Simulation summary

formula & system & theory & ground-state q$_{Bader}$(C) [e] \\
\hline
corundum (Al$_2$O$_3$) & defect pair of a C dopant on an O site and a La dopant on an Al site (C$_{O}$–La$_{Al}$), charge 0, atom: C with 1 O at 1.71 Å, 3 Al at 1.90 to 1.98 Å and 1 La at 2.19 Å, part of the defect & r2SCAN meta-GGA & -1.56 \\